Computed values

With HSE, we obtain for NH4CrI3 (Cc) a computed direct gap Eg^dir of 2.44 eV.